First-principles data

PBEsol run on O8 Sn1 W3 in Immm (remark: doubtful: the cell and its end members may not have kept one structure) finished: energy of mixing from SnO2 and WO2 in the P42/mnm structure = 104.8 meV/atom